Computed values

With r2SCAN, we obtain for the W-Pt compound WPt2 (space group I4/mmm, #139) a Fermi-level density of states g(EF) in the presence of SOC of 0.58 per eV per atom and a cohesion energy calculated with SO coupling of 6.24 eV atom⁻¹.
With HSE06, we obtain for Mg2GeBr6 (space group P-31m, #162) a theoretical Eg of 3.98 eV.
With r2SCAN shifted to the HSE06 gap, we obtain for Ba2Sc2(B2O5)(BO3)2 (space group C2/c) a refractive index in the long-wavelength limit of 1.76, a high-frequency dielectric constant ε∞ of 3.09, a n at 589 nm of 1.78, a static electronic birefringence of 0.028, a birefringence value (Δn) at λ = 589 nm of 0.030 and an Abbe's number of 55.
Calculations on BaMgPd2In4 (space group Amm2) with r2SCAN yield a closest Pd–In contact distance of 2.74 Å, a closest Mg–Pd contact distance of 2.76 Å and a closest Ba–Pd contact distance of 2.90 Å.